| compound | space group | method | result |
|---|---|---|---|
| cubic YCu4In | F-43m | r2SCAN, with independent particles | imaginary refractive index k of the film at 193 nm 2.07; 193 nm refractive index (RI) of the film 0.95; thickness for OD 3 at 193 nm 55 nm |
| orthorhombic MgPd2 (013) surface | Pnma | r2SCAN | E_vac − E_F 4.39 eV |